DFT results

low-density a-InGaZnO4 model with ρ = 4.75 g·cm⁻³, O atom (bonded to 1 In, 1 Ga and 2 Zn at 1.86 to 2.31 Å), defect-free, melt-quenched sample 5 | r²SCAN with semicore states (remark: such values missed their lab check; a learned potential made the glass) | oxygen-17 quadrupolar coupling C_Q 3.44 MHz